Crystal	Case	Method	Remark	Result
gaseous SnCl2(OEt)⁺	singlet, cation of: dichloro(ethoxo)tin	ωB97X-D3(BJ)	the ion is at best metastable	q_Hirshfeld(Sn) 0.92 e; lowest Cl Hirshfeld atomic charge 0.01 e; max. Hirshfeld charge on one Cl atom 0.03 e; ethoxide ligand charge (Hirshfeld) 0.04 e
gaseous SnH	name: tin monohydride	ωB97X-D3(BJ)	-	q_Hirshfeld(Sn) 0.14 e; q_Hirshfeld(H) -0.14 e; Hirshfeld spin population on the Sn atom 0.97; Hirshfeld spin population on the H atom 0.03
gaseous SnMe2(vinyl)	name: dimethyl(vinyl)tin	ωB97X-D3(BJ)	-	q_Hirshfeld(Sn) 0.37 e; Hirshfeld group charge of each methyl ligand -0.12 e; vinyl ligand charge (Hirshfeld) -0.14 e; Hirshfeld spin population on the Sn atom 0.72; Hirshfeld spin on each CH₃ ligand 0.09; Hirshfeld α − β electron population of the CH=CH₂ ligand 0.10
gaseous Sn(NEtMe)4	name: tetrakis(ethylmethylamido)tin	ωB97X-D3(BJ)	-	q_Hirshfeld(Sn) 0.64 e; least positive Hirshfeld charge on one ethylmethylamido ligand -0.17 e; most positive Hirshfeld charge on one ethylmethylamido ligand -0.15 e
gaseous Sn(vinyl)3⁺	singlet, cation of: trivinyltin	ωB97X-D3(BJ)	-	q_Hirshfeld(Sn) 0.77 e; Hirshfeld charge on each vinyl ligand 0.08 e
gaseous SnBrI2⁻	singlet, anion of: bromodiiodotin	ωB97X-D3(BJ)	-	q_Hirshfeld(Sn) 0.10 e; q_Hirshfeld(Br) -0.37 e; q_Hirshfeld per I atom -0.36 e
gaseous SnCl2(NEtMe)⁻	singlet, anion of: dichloro(ethylmethylamido)tin	ωB97X-D3(BJ)	-	q_Hirshfeld(Sn) 0.19 e; lowest Cl Hirshfeld atomic charge -0.41 e; max. Hirshfeld charge on one Cl atom -0.37 e; sum of Hirshfeld atomic charges over the ethylmethylamido ligand -0.42 e
gaseous Sn(vinyl)⁻	triplet, anion of: vinyltin	ωB97X-D3(BJ)	-	q_Hirshfeld(Sn) -0.56 e; vinyl ligand charge (Hirshfeld) -0.44 e; Hirshfeld spin population on the Sn atom 1.78; Hirshfeld α − β electron population of the CH=CH₂ ligand 0.22
gaseous SnF(NH2)2	name: diamidofluorotin	ωB97X-D3(BJ)	-	q_Hirshfeld(Sn) 0.55 e; q_Hirshfeld(F) -0.32 e; lowest charge on any coordinated NH2 group from Hirshfeld population analysis -0.12 e; most positive Hirshfeld partial charge on a single amido (NH₂) ligand -0.10 e; Hirshfeld spin population on the Sn atom 0.54; Hirshfeld spin population on the F atom 0.05
gaseous SnH(OH)3	name: hydridotrihydroxotin	ωB97X-D3(BJ)	-	q_Hirshfeld(Sn) 0.73 e; Hirshfeld charge on the terminal H atom bonded to the central Sn -0.04 e; Hirshfeld q(OH) per ligand -0.23 e
gaseous SnH3(NHtBu)⁺	doublet, cation of: (tert-butylamido)trihydridotin	ωB97X-D3(BJ)	-	q_Hirshfeld(Sn) 0.60 e; Hirshfeld charge per terminal H on the central Sn atom -0.03 e; Hirshfeld charge on the tert-butylamido ligand 0.51 e; Hirshfeld spin population on the Sn atom 0.03; integrated spin density per monoatomic H ligand of the central Sn (Hirshfeld partitioning) 0.01; Hirshfeld spin population on the tert-butylamido ligand 0.95
gaseous SnMe(OMe)2⁺	singlet, cation of: dimethoxo(methyl)tin	ωB97X-D3(BJ)	-	q_Hirshfeld(Sn) 0.98 e; methyl ligand charge (Hirshfeld) 0.16 e; partial charge on each coordinated methoxy group in the Hirshfeld scheme -0.07 e
gaseous SnH3Me⁺	doublet, cation of: trihydrido(methyl)tin	ωB97X-D3(BJ)	-	q_Hirshfeld(Sn) 0.70 e; Hirshfeld charge per terminal H on the central Sn atom -0.01 e; methyl ligand charge (Hirshfeld) 0.32 e; Hirshfeld spin population on the Sn atom 0.23; integrated spin density per monoatomic H ligand of the central Sn (Hirshfeld partitioning) 0.02; net Hirshfeld spin population (α − β) on Me 0.72
gaseous SnH3(NHMe)⁻	doublet, anion of: trihydrido(methylamido)tin	ωB97X-D3(BJ)	the ion is at best metastable	q_Hirshfeld(Sn) -0.05 e; lowest net charge from Hirshfeld population analysis on any single-atom H ligand of the central Sn -0.21 e; highest Hirshfeld charge on a terminal H atom bonded to the central Sn -0.16 e; Hirshfeld charge on the methylamido ligand -0.42 e; Hirshfeld spin population on the Sn atom 0.53; minimum spin population (Hirshfeld) of a terminal hydrogen atom bound to the central tin 0.00
gaseous SnF2I	name: difluoroiodotin	ωB97X-D3(BJ)	-	q_Hirshfeld(Sn) 0.60 e; q_Hirshfeld per F atom -0.29 e; q_Hirshfeld(I) -0.03 e; Hirshfeld spin population on the Sn atom 0.56; Hirshfeld ρ_s per F atom 0.08; Hirshfeld spin population on the I atom 0.28
gaseous SnH2(NMe2)2⁺	doublet, cation of: bis(dimethylamido)dihydridotin	ωB97X-D3(BJ)	-	q_Hirshfeld(Sn) 0.64 e; Hirshfeld charge per terminal H on the central Sn atom -0.04 e; lowest Hirshfeld charge on a single dimethylamido ligand -0.01 e; maximum Hirshfeld charge among the dimethylamido ligands 0.44 e; Hirshfeld spin population on the Sn atom 0.02; integrated spin density per monoatomic H ligand of the central Sn (Hirshfeld partitioning) 0.01
gaseous Sn(OMe)4⁻	doublet, anion of: tetramethoxotin	ωB97X-D3(BJ)	-	q_Hirshfeld(Sn) 0.51 e; minimum Hirshfeld charge of any OMe ligand -0.39 e; maximum methoxo ligand charge (Hirshfeld) -0.36 e; Hirshfeld spin population on the Sn atom 0.53; lowest sum of Hirshfeld atomic spin populations over one methoxido ligand 0.04; highest Hirshfeld spin density on a single methoxy group 0.20
gaseous SnMeCl2⁺	singlet, cation of: dichloro(methyl)tin	ωB97X-D3(BJ)	-	q_Hirshfeld(Sn) 0.86 e; methyl ligand charge (Hirshfeld) 0.17 e; q_Hirshfeld per Cl atom -0.01 e
gaseous SnF4(thf)	name: tetrafluoro(tetrahydrofuran)tin	ωB97X-D3(BJ)	-	q_Hirshfeld(Sn) 0.82 e; q_Hirshfeld per F atom -0.29 e; Hirshfeld charge on the tetrahydrofuran ligand 0.31 e
gaseous Sn(OAc)	name: (acetato)tin	ωB97X-D3(BJ)	-	q_Hirshfeld(Sn) 0.27 e; Hirshfeld charge on the acetato ligand -0.27 e; Hirshfeld spin population on the Sn atom 0.93; Hirshfeld spin population on the acetato ligand 0.08
gaseous SnCl3(NCO)	name: trichloro(isocyanato)tin	ωB97X-D3(BJ)	-	q_Hirshfeld(Sn) 0.66 e; q_Hirshfeld per Cl atom -0.14 e; Hirshfeld charge on the isocyanato ligand -0.24 e
gaseous Sn(NH2)⁻	triplet, anion of: amidotin	ωB97X-D3(BJ)	-	q_Hirshfeld(Sn) -0.63 e; sum of Hirshfeld atomic charges in the amido ligand -0.37 e; Hirshfeld spin population on the Sn atom 1.87; Hirshfeld spin population ρ_s(amido) 0.13
gaseous SnCl2Br2⁻	doublet, anion of: dibromodichlorotin	ωB97X-D3(BJ)	-	q_Hirshfeld(Sn) 0.31 e; q_Hirshfeld per Cl atom -0.31 e; q_Hirshfeld per Br atom -0.35 e; Hirshfeld spin population on the Sn atom 0.36; Hirshfeld ρ_s per Cl atom 0.07; Hirshfeld ρ_s per Br atom 0.25
gaseous SnF4(AsH3)⁺	doublet, in loosely held pieces, cation of: (arsine)tetrafluorotin	ωB97X-D3(BJ)	-	q_Hirshfeld(Sn) 1.03 e; lowest F Hirshfeld atomic charge -0.23 e; max. Hirshfeld charge on one F atom -0.22 e; Hirshfeld spin population on the Sn atom 0.01; minimum Hirshfeld spin population on any F atom 0.00; highest F Hirshfeld spin population 0.05